r²SCAN gives orthorhombic CuMo$_{3}$ (space group Immm) (cell parameters taken from Mo$_{3}$Ag) a λ of 0.844 and an electron mean free path at 300 K of 2.943 nm.

PBEsol predicts that cubic C$_{4}$TaZr$_{3}$ (space group Pm$\bar{3}$m) (cell parameters taken from TaTi$_{3}$C$_{4}$) has a λ of 0.338 and an electron mean free path at 300 K of 14.35 nm.

PBEsol gives Lu3SnC (space group Pm-3m) (on the lattice of Sc3SnC) a λ of 0.223 and an electron mean free path at 300 K of 9.794 nm.

r²SCAN predicts that orthorhombic AlSc$_{2}$Zn (space group Pmma) has a λ of 0.311 and an electron mean free path at 300 K of 5.779 nm.

r²SCAN gives Ba2MgSbO6 (space group Fm-3m) (remark: doubtful) a λ of 0.141 and an electron mean free path at 300 K of 4.951 nm.

PBEsol gives cubic AgAuMg$_{2}$ (space group Fm$\bar{3}$m) a λ of 0.270 and an electron mean free path at 300 K of 21.81 nm.

PBEsol gives monoclinic GeSi$_{3}$Ta$_{2}$ (space group Cm) (cell parameters taken from W$_{2}$GeSi$_{3}$) a λ of 0.252 and an electron mean free path at 300 K of 15.39 nm.

PBEsol predicts that orthorhombic AgAl$_{3}$PtRu (space group Amm2) (cell parameters taken from RuPtCuAl$_{3}$) has a λ of 0.509 and an electron mean free path at 300 K of 4.552 nm.